DFT results

We ran LDA on CO2 (space group Pnma) (at 3 GPa) (remark: doubtful: the pseudopotential, basis or grid may have caused an error) and found that its theoretical lowest direct bandgap is 6.992 eV.
We ran revPBE0 on Ca2GeS4 (space group No. 11) (+2.4% strain along [001], no Poisson relaxation) and found that its theoretical lowest direct bandgap is 4.181 eV.
When GePt2S4Se2 (space group No. 156) (at the lattice parameters of SnPt2S4Se2) is calculated with HSE06, the theoretical lowest direct bandgap is 1.557 eV and the median of the optical transition energies is 3.586 eV.
We ran r²SCAN+rVV10 on In5AsSb4 (space group R3m) (+4.5% biaxial strain in the (0001) plane, other dimensions held) (remark: doubtful: the gap is so narrow that the bands may be crossed or inverted) and found that its theoretical lowest direct bandgap is 0.126 eV.
When Hg3Zn5S6Se2 (space group P3m1) is calculated with HSE06, the theoretical lowest direct bandgap is 0.763 eV.
We ran r2SCAN on rhombohedral KNbO3 (space group R3m) (+0.75% shear strain between [11-20] and [1-100]) and found that its theoretical lowest direct bandgap is 3.664 eV.
When ZrSn2SSe5 (space group P3m1) is calculated with B3PW91, the theoretical lowest direct bandgap is 2.012 eV.
When Rb2PdH6 (space group No. 225) (under biaxial strain of +1% in the (001) plane, other dimensions fixed) is calculated with GW (G0W0@r²SCAN), the theoretical lowest direct bandgap is 6.203 eV.
When Sr2ZrSnO6 (space group No. 225) is calculated with mTASK, the theoretical lowest direct bandgap is 6.184 eV.
When alpha-carbon monoxide (space group No. 198) is calculated with r²SCAN+rVV10, the theoretical lowest direct bandgap is 6.340 eV.
We ran r²SCAN50 on SbAlCl6 (space group No. 12) ((010) biaxial strain, ε = +1%) and found that its theoretical lowest direct bandgap is 7.142 eV.
When YAlGeO5 (space group No. 55) (shear strain of +2.25% between the [100] and [001] directions) is calculated with mBEEF, the theoretical lowest direct bandgap is 4.795 eV.